Calculations on Ca1 Cu2 O4 (I41/a) (temperature: 300, grain: 50, mass of: Ca, mass: 63.5) with Boltzmann equation in r2SCAN+U, with Ca's mass set to 63.5 yield a r2SCAN+U mean phonon thermal conductivity κph from the Boltzmann transport equation for 50 nm grains at room temperature with the mass of one atomic species altered of 7.48 W/m·K.